DFT results

compound; space group; system; measured; functional; remark; result
Ta2O5; Pmmn; Al substituting for Ta, 25% Al; undoped Ta2O5 (phase not stated): band gap = 4.0 eV; DFT-LDA; -; "calculated width of the largest electronic gap close to E_F 1.209 eV; calculated energy gap between occupied and unoccupied states 0.000 eV"
YPt5Al2; I4/mmm; -; -; DFT (r2SCAN); -; density of states within about 0.2 eV of the Fermi energy 0.206 states/eV per atom
TiMnTe8; P422, No. 89; -; -; DFT (r2SCAN); -; "density of states within about 0.4 eV of the Fermi energy 0.432 states/eV per atom; spin polarisation in the vicinity of the Fermi level 31.91 %; maximum local spin moment 4.249 μB"
Hf2S; P63/mmc; Y substituting for Hf, 1 in 16; -; vdW-DF-C09; doubtful: it includes the strain energy of another functional's geometry; substitution energy E_sub 0.0 eV
Mg4IrPdIn2; P-6m2, No. 187; -; -; hybrid DFT (HSE06); -; density of states within about 0.2 eV of the Fermi energy 0.422 states/eV per atom
TiV3; Cmcm, No. 63; (001) facet, thickness t = 8.4 Å; -; hybrid DFT (HSE06); -; WF 4.6 eV
SrCaPd6Ga; Cm; -; -; DFT (r2SCAN); -; heat of formation -0.6 eV atom⁻¹
ordered CrTa0.5Nb0.5C2; R-3m, No. 166; (11-20) facet, thickness t = 6.1 Å; -; r²SCAN+rVV10; -; WF 4.3 eV
HfSe5; Cmcm; -; -; B3LYP; doubtful; "calculated width of the largest electronic gap close to E_F 0.278 eV; calculated energy gap between occupied and unoccupied states 0.278 eV"
In2GaP3; R3, No. 146; Si atom occupying an In lattice site (site 2 of 2), 1-in-16 replacement; -; DFT (r2SCAN); doubtful; substitution energy E_sub 1.2 eV
Ni5GeSi; P4/mmm, No. 123; In atom occupying a Ge lattice site, 1-in-4 replacement; -; mBEEF; -; density of states within about 0.4 eV of the Fermi energy 0.586 states/eV per atom
magnesium cyanamide (MgCN2); Pnma, No. 62; (010) facet, thickness t = 6.5 Å; -; HISS; -; calculated lowest direct band-gap energy E_dir 5.629 eV